formula  case  method  remark  result
amorphous 5:1:6 indium-gallium-zinc oxide  O atom (bonded to 3 In at 2.03 to 2.22 Å), pristine, quenched model 5  r²SCAN with semicore states  such values missed their lab check; a learned potential made the glass  ¹⁷O C_Q 4.60 MHz
uncovered (111) face of copper  C atom (bonded to 3 H and C; one of 3 alike) of intact adsorbed tBuNH2, surface coverage 1.14 nm⁻²  r²SCAN+rVV10  -  length of the shortest carbon–hydrogen bond 1.09 angstrom; maximum C–H bond length 1.10 angstrom; interatomic distance between bonded C atoms 1.52 angstrom; vertical position with respect to the top non-H surface atom prior to adsorption 3.2 angstrom